DFT results

Calculations on the reaction Cl* + H* → HCl(g) (recombinative desorption) at an atom of a step's edge and a top atom bonded to it (C-Cl and Si-H) on 4H-polytype SiC, (0001) surface with bilayer steps, remaining dangling bonds terminated by H (2.62 nm² cell) with HSE06-D3(BJ)//r²SCAN+rVV10 with a ωB97M-V cluster correction (remark: not checked against measurements; other bonds change too; the surface rearranged as it relaxed) yield an energy change of reaction, final state = separated products of 1.92 eV.
With RPBE//rev-vdW-DF2, we obtain for the reaction H2O* → OH* + H* on Al-terminated Al3Ti(110) (remark: not checked against measurements) a reaction energy at infinite separation of the adsorbed species of -0.69 eV.
Calculations on c-[CCCH(O)CHCHCH]* → CHCHCHCCCHO* on Mo(110) with optB88-vdW//rev-vdW-DF2 (remark: not checked against measurements) yield a reaction energy at infinite separation of the adsorbed species of -0.74 eV.
With r²SCAN+rVV10//rev-vdW-DF2, we obtain for cyclo[CH(CH3)CH2CH2CH2CH2]_ads → cyclo[C(CH3)CH2CH2CH2CH2]_ads + H_ads at the iridium (111) surface (remark: not checked against measurements) a reaction energy at infinite separation of the adsorbed species of -0.11 eV.
With RPBE//r²SCAN+rVV10, we obtain for the etch step (*Si)(*SiH)2SiH + Cl2(g) → (*Si)(*SiH)2SiCl + HCl(g) (Cl2 replacing H) on H-Si(110) surface with each top Si atom singly terminated (1.25 nm² cell) (remark: not checked against measurements) a relative energy of the separated products (separated reactants = 0) of -2.36 eV.
With rev-vdW-DF2 on r²SCAN+rVV10 geometries, we obtain for the reaction Si-O + H2 → Si-H + H-O of one molecule with one Si-O bond in OSG network (SiCOH) of composition Si27C18O45H54 with 1.5 silicon atoms per CH3 group (lowest found in a search over such bonds) (remark: the same calculation in r2SCAN+rVV10 missed its lab check on reaction energies; the glass is a bond-switching model) a net reaction energy E_rxn (reference: molecule in vacuum and empty glass matrix, negative values favorable) of 0.80 eV.
Calculations on the reaction [C5H9O2]* + Ru(tmm)(CO)3 → [C5H9O2]Ru(tmm)(CO)2* + CO (Ru(tmm)(CO)3 = tricarbonyl(trimethylenemethane)ruthenium) at a full inhibitor layer of pivalic acid (bound by tBuCOOH + OH* → C5H9O2* + H2O; 2.8 per nm²) on amorphous SiO2 with 4.1 OH per nm² (1.45 nm² cell) with HSE06-D3(BJ)//r²SCAN+rVV10 (remark: not checked against measurements; one patch of a glass that a learned potential made; the slab has a lower form) yield an E(adsorbed products) − E(separated reactants) of 1.11 eV and an overall energy change of reaction from isolated reactants to isolated products of 1.25 eV.
Calculations on the carbon-depositing step CNH2* → NH2* + C* on the (111) face of copper with optB88-vdW//rev-vdW-DF2 (remark: not checked against measurements) yield a reaction energy at infinite separation of the adsorbed species of 1.58 eV.
Calculations on the reaction MoO2Cl2 → MoO2Cl* + Cl* at a full inhibitor layer of butylphosphonic acid (bound by BuPO3H2 → PC4H10O3* + ½ H2; 5.4 per nm²), less one molecule per cell, on clean W(110) (1.48 nm² cell) with optB88-vdW//r²SCAN+rVV10 (remark: not checked against measurements; other bonds change too; the inhibitors move aside, over an unknown barrier; the reference layer relaxed to a lower form) yield an E(adsorbed products) − E(separated reactants) of -2.32 eV.
Calculations on the reaction Si-O + H2O → Si-OH + H-O of one molecule with one Si-O bond in amorphous SiOₓ with x = 1.5 (modelled as Si44O66) (at one 1.63 Å bond picked for a low product, with the attacked Si bonded to 4 O, and the leaving O to 2 Si at an angle of 153° to the bond) with PBE0-D3(BJ) on r²SCAN+rVV10 geometries (remark: the same calculation in r2SCAN+rVV10 missed its lab check on reaction energies; the glass is a bond-switching model) yield a net reaction energy E_rxn (reference: molecule in vacuum and empty glass matrix, negative values favorable) of -0.34 eV.
Calculations on dissociation of adsorbed SiBrCl2 into SiBrCl* and Cl* on Si-terminated TaSi2(10-12) with optB88-vdW//rev-vdW-DF2 (remark: not checked against measurements) yield a reaction energy at infinite separation of the adsorbed species of -0.17 eV.
With RPBE//rev-vdW-DF2, we obtain for the reaction SiH2CH3* → CH3* + SiH2* on Si-terminated C54-TiSi2(111) (remark: not checked against measurements) a reaction energy at infinite separation of the adsorbed species of 0.34 eV.
Calculations on the reaction C2H5O* + H2 → EtOH + H* at a full inhibitor layer of ethanol (bound by EtOH → C2H5O* + ½ H2; 5.7 per nm²) on clean Ru(0001) (1.57 nm² cell) with optB88-vdW//r²SCAN+rVV10 (remark: r2SCAN+rVV10 missed its lab check on layers' densities and losses) yield an E(adsorbed products) − E(separated reactants) of -0.53 eV, an overall energy change of reaction from isolated reactants to isolated products of 0.16 eV and a product desorption energy of 0.69 eV.
Calculations on Si2H6_ads + F_ads → SiH3SiH2_ads + HF_ads on the Si termination of hexagonal MoSi2(10-11) with RPBE//rev-vdW-DF2 (remark: not checked against measurements; a bond is so stretched that an adsorbate may be little more than its pieces) yield a reaction energy at infinite separation of the adsorbed species of 0.57 eV.
With r²SCAN+rVV10, we obtain for the reaction SiH2* → Si* + H2(g) (elimination from an adsorbed fragment; the group's H leaves with one of its own H atoms) bridging the two atoms of one dimer (Ge and Ge) on otherwise H-covered Ge(001)-2×1 (2.56 nm² cell) (remark: not checked against measurements) an energy change of reaction, final state = separated products of 1.50 eV, an energy of reaction to the adsorbed products (desorption not included) of 1.47 eV and an E_des of the gaseous product of 0.03 eV.
With rev-vdW-DF2, we obtain for the elementary step CH3CH(O)CH2N(CH2)CH2* → CH3CH(O)CH2NCH2* + CH2* on Ni-terminated δ-phase Ni2Si(100) (b < a < c setting) (remark: not checked against measurements) a reaction energy at infinite separation of the adsorbed species of 0.23 eV.
Calculations on the reaction [C5H7O2]* + HfCl4 → Cl* + [C5H7O2]HfCl3* at a full inhibitor layer of acetylacetone (enol) (bound by Hacac → C5H7O2* + ½ H2; 2.7 per nm²), less one molecule per cell, on clean Co(0001) (1.47 nm² cell) with rev-vdW-DF2//r²SCAN+rVV10 (remark: not checked against measurements) yield an E(adsorbed products) − E(separated reactants) of -1.81 eV.
Calculations on the reaction SiHCl3(g) → SiCl3* + H* (dissociative adsorption; SiCl3 goes to the Ge atom and H to the Si atom) at neighbouring atoms of two dimers in one row (bare Si and bare Ge) on clean Si(001)-2×1 (2.36 nm² cell) with rev-vdW-DF2//r²SCAN+rVV10 (remark: not checked against measurements; the path was followed in a higher electronic state) yield a reaction energy with the separated reactants as the zero of energy, to the product of -1.61 eV.
Calculations on the reaction Cl* + H* → HCl(g) (recombinative desorption) at an adatom and the nearest rest atom (N-H and Ga-Cl) on otherwise H-passivated GaN(0001) slab with the 2×2 N-adatom structure (1.05 nm² cell) with RPBE//r²SCAN+rVV10 (remark: not checked against measurements) yield an energy change of reaction, final state = separated products of 3.74 eV.
Calculations on the reaction Hacac → acac* + H* (by O-H scission; Hacac = acetylacetone (enol)) on Cu native-oxide surrogate, Cu2O(100) with 5.6 bridging OH per square nanometer (1.43 nm² cell) with HSE06-D3(BJ)//r²SCAN+rVV10 (remark: not checked against measurements) yield a reaction energy with the products still adsorbed and the surface annealed, referenced to the separated reactants of -0.91 eV.
With PBE0-D3(BJ) on r²SCAN+rVV10 geometries, we obtain for the reaction Si-N + H2O → Si-OH + H-N of one molecule with one Si-N bond in hydrogenated amorphous silicon carbonitride (SiCN:H) with 39% H (modelled as Si36N22C28H54) (at one 1.75 Å bond picked for a low transition state, with the attacked Si bonded to 1 H and 3 N, and the leaving N to 3 Si at angles of 113° and 122° to the bond) (remark: the same calculation in r2SCAN+rVV10 missed its lab check on reaction energies; the glass is a bond-switching model) a net reaction energy E_rxn (reference: molecule in vacuum and empty glass matrix, negative values favorable) of -0.25 eV.
With r²SCAN+rVV10//rev-vdW-DF2, we obtain for the reaction of adsorbed cyclo[CCCH2CHCHCHCH2CH] with adsorbed O to adsorbed cyclo[CCCH2CHCHCCH2CH] and OH on Rh(111) (remark: not checked against measurements; the slab's lower magnetic state isn't used) a reaction energy at infinite separation of the adsorbed species of 0.18 eV.
Calculations on the dissociation of adsorbed CH3CH(CH3)N into adsorbed CH3C(CH3)N and H on the Al/Ni-terminated NiAl(110) surface with rev-vdW-DF2 (remark: not checked against measurements) yield a reaction energy at infinite separation of the adsorbed species of 0.27 eV.
Calculations on the formation of AlBr* and N(CH3)2* from Al(N(CH3)2)Br* on the Al3Ta(110) surface terminated by aluminum with r²SCAN+rVV10//rev-vdW-DF2 (remark: this method puts whole depositions too far uphill; the surface itself rearranges) yield a reaction energy at infinite separation of the adsorbed species of 0.82 eV.